Calculated properties

Q: What does DFT-r2SCAN give for a dilute S solute in rock-salt VN in Fm-3m (remark: it replaces N)?
A: The dissolution energy at saturation is 2.55 eV and the misfit volume ΔV is 11.1 Å³ per solute atom.

Q: What does DFT-r2SCAN give for an isolated In impurity in Fe2Si in No. 164 (remark: it replaces Si)?
A: The dissolution energy at saturation is 2.61 eV and the misfit volume ΔV is 9.8 Å³ per solute atom.

Q: What does DFT-r2SCAN give for an isolated Cu impurity in V2B3 in No. 63 (remark: it replaces V)?
A: The dissolution energy at saturation is 1.53 eV and the misfit volume ΔV is 0.2 Å³ per solute atom.

Q: What does DFT-r2SCAN give for an isolated Hf impurity in T1-Mo5Si3 (remark: it replaces Mo)?
A: The dissolution energy at saturation is 0.38 eV and the misfit volume ΔV is 5.2 Å³ per solute atom.

Task: estimate the DFT-r2SCAN result for an isolated Ir impurity in Co7W in No. 187 (remark: it replaces W).
Answer: dissolution energy at saturation -0.45 eV, misfit volume ΔV 2.9 Å³ per solute atom and magnetic moment m of the solute 0.7 μ_B

Task: estimate the DFT-r2SCAN result for an isolated Ca impurity in ε-SnAg3 in No. 59 (remark: it replaces Ag).
Answer: dissolution energy at saturation 0.84 eV and misfit volume ΔV 13.3 Å³ per solute atom

Task: estimate the DFT-r2SCAN result for an isolated Sb impurity in β-ZrSi in No. 63 (remark: it replaces Si).
Answer: dissolution energy at saturation 1.41 eV and misfit volume ΔV 10.3 Å³ per solute atom

Q: What does DFT-r2SCAN give for an isolated Rh impurity in GaCr2C in No. 194 (remark: it replaces Ga)?
A: The dissolution energy at saturation is 0.91 eV, the misfit volume ΔV is 1.0 Å³ per solute atom and the magnetic moment m of the solute is 0.5 μ_B.